[r2SCAN] TiNi4Pt (F-43m): volume = 11.9 Å^3/atom
[PBEsol] In2GeI4 (#12): bulk modulus B = 15 GPa
[r2SCAN] YAlO3 (#167) (remark: without LO-TO splitting): highest Γ-point phonon frequency = 780 cm-1
[GAM] Ba3Mg2As4 (#12): volume = 31.4 Å^3/atom